Calculations on the ordered Hf0.25Zr0.75O2(010) surface [Immm] (film 6.9 angstroms in thickness) with DFT-PBE yield an electron affinity (EA) of 3.48 eV.
With DFT-PBE, we obtain for the (110) surface of cubic BAs [F-43m] (8.5 Å film) an electron affinity (EA) of 4.73 eV.
With HSE06@PBE, we obtain for a sheet of SnSSe [P3m1] (2 layers) an electron affinity (EA) of 5.30 eV.
Calculations on the zinc-blende Si0.5Ge0.5(110) surface [F-43m] (d_slab = 9.8 Å, hydrogen termination) with PBE0@PBE yield an electron affinity (EA) of 2.84 eV.
With DFT-HSE06, we obtain for the (110) face of stishovite (SiO2) (film 12.0 angstroms in thickness) an electron affinity (EA) of 3.66 eV. When SiO2 (phase not stated) is measured, the electron affinity is 0.9 eV.
Calculations on a sheet of ordered Zn0.25Cd0.75Se [I-42m] (5-layer) with rVV10 yield an electron affinity (EA) of 5.04 eV.
Calculations on a (0001) film of GeO2 (thickness t ≈ 10 Å) with r2SCAN+D3(BJ) yield an electron affinity (EA) of 4.86 eV.
Calculations on the (11-20) surface of In2CS [R3m] (5.8 Å film) with DFT-PBE yield an electron affinity (EA) of 4.36 eV.